formula; space group; system; method; remark; result
the reaction 1/3 [CuCl]3(g) + 1/2 H2(g) → Cu(s) + HCl(g); -; -; ωB97M(2) with measured sublimation enthalpies; the same calculation in ωB97M-V missed its lab check; reaction enthalpy at 298 K 0.11 eV
amorphous In-Ga-Zn oxide (In:Ga:Zn = 1:1:4); -; "O atom (neighbours Zn at 1.98 Å (which has 5 O), Zn at 2.02 Å (4 O), Zn at 2.06 Å (4 O), In at 2.08 Å (3 O); 4.28 Å from the defect) at an O vacancy holding one H (charge 0; as H on metal; the missing O was bonded to 1 In and 2 Zn; nearest metals Zn at 1.6 Å, In at 2.1 Å, In at 2.5 Å, Ga at 3.0 Å and Zn at 3.0 Å)"; r²SCAN; "a learned potential made the glass; this form is never the stable one in HSE06"; "net s spin on the atom (in its PAW sphere) 0.005 electrons; net p spin on the atom (in its PAW sphere) 0.065 electrons"
surface Co(CO)4 splitting into Co(CO)3 and CO, all adsorbed, on Al/Co-terminated CoAl(110) precovered with 2.2 CH3CH(CH2)CH3 per nm²; -; surface cell area 0.91 nm²; r²SCAN+rVV10//rev-vdW-DF2; "the same calculation in rev-vdW-DF2 missed its lab check on clean surfaces' barriers; the slab's lower magnetic state isn't used"; energy of the transition state relative to the gas-phase reactant -4.37 eV
zirconium; #194; vanadium impurity atoms dissolved; RPBE on r²SCAN geometries; the same calculation in r2SCAN missed its lab check on differences between solutes; equilibrium activation energy of diffusion by vacancies, from its most stable site 2.66 eV
regular Al-O bond near the interface of Al2O3 on Ge(001); -; 0.9 Å into the amorphous Al2O3 from interface 1, the upper (001) face of Ge against Al2O3, total charge 0, reaction: Al-O + HF → Al-F + H-O; RPBE; "one path at one site in one model; a route with other bond changes is lower; not checked against measurements"; forward barrier 1.03 eV
CO adsorbed on Si-terminated Mo3Si(110) precovered with 3.0 CO per nm²; -; 1.35 nm² cell; RPBE//rev-vdW-DF2; the same calculation in rev-vdW-DF2 missed its lab check on clean surfaces; "adsorption energy (negative if bound) -1.22 eV; change in adsorption energy from the clean surface (positive if weaker) 0.08 eV"
reaction Ni(acac)2(g) + SiH3CH3(g) → NiSi(s) + 2 Hacac(g) + 1/5 CH2CCHCCH(g) + 8/5 H2(g); -; Hacac: acetylacetone (enol), acac: acetylacetonate; CCSD(T) with measured sublimation enthalpies and rev-vdW-DF2's formation energy of the solid; -; reaction enthalpy at 298 K 0.08 eV
hafnia; #29; hydrogen interstitial defect complexed with a strontium-for-hafnium substitution, charge -1, C1 symmetry, local vibrational mode: the 3rd highest of 3, a bend or wag of H across its bond to O; r²SCAN; "the structure may be metastable in r2SCAN; may lie within the host's longitudinal optical band"; harmonic wavenumber 826 cm-1
rupture of the silicon–oxygen bond of the low-k organosilicate model compound Si(CH3)2(OH)-OSi(OH)3 by the H2PO4⁻ anion in an aqueous medium; -; plus 3 explicit H2O, etchant conc. 1 M, proceeding associatively; ωB97M-V/C-PCM//B3LYP-D4; "this method missed its lab check; a lower path may exist"; "Gibbs energy barrier at 25 °C (largest rise from the reactants or any minimum reached first) 116.6 kJ/mol; log10 of the Eyring rate per bond in s⁻¹ (25 °C, 1 mol/L of etchant) -7.6"
zircon-type ZrSiO4; -; zirconium monovacancy, M_tot = 0 μ_B at q = -2, M_tot = 1 μ_B at q = -3; HISS; "one charge is never the lowest (negative U); this method missed its lab check"; "transition level above valence band (-2/-3) 2.80 eV; transition level below conduction band (-2/-3) 4.62 eV"
tantalum monocarbide; #225; bismuth impurity atoms dissolved, chemical potentials bounded by the elemental phases or spontaneous vacancy formation, competing compounds not considered; RPBE on r²SCAN geometries; "the same calculation in r2SCAN missed its lab check; may not be converged with the cell's size; this route is in doubt"; "equilibrium activation energy of diffusion by C vacancies, from its most stable site (Ta-rich) 6.35 eV; equilibrium activation energy of diffusion by C vacancies, from its most stable site (C-rich) 7.60 eV"
a Ge dangling bond (backed by two Si and one Ge) with added OH near the interface of SiO2 on relaxed Si0.5Ge0.5(001); -; 0.5 Å into the Si0.5Ge0.5 from interface 2; TASK; "one site in one model; one charge is only metastable; a lower structure may be missing; the passivant doesn't stay bonded at the defect; the defect moves or rebonds away from this site; its rebonding leaves an atom further out short of a bond; its depth differs with its charge; the same calculation in HSE06 missed its lab check"; transition level above valence band of Si0.5Ge0.5 (0/-1) 1.58 eV
surface reaction ScCl3(ads) → ScCl2(ads) + Cl(ads) on Al/Sc-terminated Al3Sc(111) initially covered with C2H5 at 5.2 per nm²; -; surface cell area 1.16 nm²; harmonic transition-state theory on RPBE//rev-vdW-DF2; "the saddle has no imaginary mode on a rigid slab; the layer rearranges into a higher form than its reference, and a lower one may exist; getting through the layer probably has a higher barrier; may be too fast, as any rise to the separated fragments isn't counted"; "log10 of the forward rate constant in s⁻¹ (200 °C) -2.7; log10 of the forward rate constant in s⁻¹ (300 °C) -0.3; log10 of the forward rate constant in s⁻¹ (400 °C) 1.5; log10 of the reaction probability per collision from the gas (300 °C, if the layer doesn't block it) -16.5"
amorphous In-Zn mixed oxide with a molar In-to-Zn ratio of 2:1; -; "O atom (bonded to 1 In and 3 Zn; 3.36 Å from the defect) at interstitial H (charge +1; as a hydroxyl; nearest metals Zn at 2.4 Å, Zn at 2.5 Å, Zn at 2.5 Å, In at 2.8 Å and Zn at 2.9 Å)"; HSE06 on r²SCAN geometries; "such values missed their lab check; a learned potential made the glass"; quadrupole coupling C_Q of ¹⁷O -1.44 MHz
In0.5Ga0.5P(001)-2x2 covered with H; -; "band of the bend of PH bonded to Ga, In and P (the lower in wavenumber of 2 such; one mode per cell) at the reacting site before the step Zn(CH3)2(g) + H* → ZnCH3* + CH4(g) (at a surface P atom; with one H on each dimer), cell area 1.3 nm²"; rev-vdW-DF2; not checked against measurements; infrared intensity (per cell, field normal to the surface) 0.0 km/mol
a Si dangling bond (backed by three O) near the interface of SiO2 on Si(001) (model 4); -; 3.3 Å into the amorphous SiO2 from interface 1, total charge 0, reaction: Si• + HF → Si-F + H; r²SCAN; "one path at one site in one model; the released atom ends up bonded, not free; not checked against measurements"; energy of the transition state relative to the neutral dangling bond alone and HF in the gas 0.50 eV
perovskite SrHfO3 with 1 In and 1 Ta both substituting for Hf per 8 formula units; -; lowest-energy arrangement found, stress-free, space group P-1, pseudocubic axes with a ≤ b ≤ c, single domain at 0 K, clamped strain; r²SCAN+rVV10 with PBEsol's Born charges and ε∞; this method missed its lab check; "mean static permittivity 28.8; static permittivity along a 30.5; static permittivity along b 29.5; static permittivity along c 26.5"
hydrogen-terminated Si0.5Ge0.5 (100)-(2×1) with singly capped dimer atoms, modified by adding 0.8 × 10¹⁴ cm⁻² of HCl; -; recoil ejection of SiCl from the surface, SiCl launched outward along the surface normal as a whole with 8.763 eV, one trajectory, 1 Si-Si and 2 Si-Ge bonds to the substrate, Si 1.93 Å under the highest atom, 1.22 nm² surface cell, 0 K; r²SCAN molecular dynamics; -; "gain in potential energy (at 10.02 fs) 0.90 eV; gain in potential energy (at 20.92 fs) 2.57 eV; gain in potential energy (at 35.04 fs) 4.36 eV; gain in potential energy (at 50.44 fs) 5.36 eV; gain in potential energy (at 70.24 fs) 6.02 eV; gain in potential energy (at 92.24 fs) 5.94 eV"
GaN(0001), with three F for every four top Ga atoms; -; reaction Ga(hfac)* + F* + Hhfac(g) → Ga(hfac)2* + HF(g) at a top Ga atom (originally bonded to 3 N and 3 F), 1.40 nm² cell; rev-vdW-DF2//r²SCAN+rVV10; "not checked against measurements; a state may be metastable; crowded by its periodic images; the polar slab has an unscreened field"; reaction energy of the ligand's uptake 2.45 eV
an adatom of Ni on free-standing monolayer SnSe (puckered); -; -; HSE; "the same atoms are lower as another defect; such values missed their lab check"; "transition level above valence band (+1/0) 0.77 eV; transition level below conduction band (+1/0) 0.83 eV; transition level relative to the vacuum level (+1/0) -4.01 eV; transition level above valence band (0/-1) 1.35 eV; transition level below conduction band (0/-1) 0.25 eV; transition level relative to the vacuum level (0/-1) -3.43 eV"
gaseous WCl(OH); -; name: chloro(hydroxo)tungsten; binary-encounter-Bethe (BEB) theory on G0W0 levels//ωB97X-D3(BJ); "not checked against measurements; a ground state's spin is unsure"; "electron-impact ionization rate coefficient (Maxwellian electrons, kT = 2 eV) 9.9e-16 m³/s; electron-impact ionization rate coefficient (Maxwellian electrons, kT = 3 eV) 5.3e-15 m³/s; electron-impact ionization rate coefficient (Maxwellian electrons, kT = 5 eV) 2.5e-14 m³/s; electron-impact ionization rate coefficient (Maxwellian electrons, kT = 10 eV) 1e-13 m³/s"
amorphous In-Ga mixed oxide with a molar In-to-Ga ratio of 2:1; -; Ga atom (bonded to 4 O at 1.81 to 1.92 Å), quenched structure 3, no defects; r²SCAN; "such values missed their lab check; a learned potential made the glass"; "quadrupole coupling C_Q of ⁷¹Ga 18.6 MHz; field-gradient asymmetry η 0.57"
amorphous Ga-Zn mixed oxide with a molar Ga-to-Zn ratio of 1:1; -; "Ga atom (neighbours O at 1.83, 1.93, 1.95, 1.95 and 2.12 Å; nearest metal Zn at 3.12 Å), quenched structure 3, no defects"; HSE06 ΔSCF on r²SCAN geometries; "not checked against measurements; a learned potential made the glass"; core-level Ga 2p binding-energy shift (relative to its element's mean in the defect-free film) -0.13 eV
layered hexagonal phase of Al0.67Sc0.33N containing zinc at 2.08% and silicon at 2.08% of the cation sites, constrained to stay flat; -; zero stress, one Al30Sc16SiZnN48 special quasirandom structure (SQS); GGA-PBEsol; not checked against measurements; energy relative to the wurtzite phase 45.9 meV per formula unit